When cubic K2AgSbBr6 (space group Fm-3m) is calculated with r2SCAN, the directionally averaged hole effective mass (harmonic mean) is 0.331 m_e. We ran LDA (VWN) on tetragonal RuNiAl3 (space group I4mm) and found that its D(E) averaged from about 0.2 eV below to about 0.2 eV above E_F is 0.317 states/eV per atom.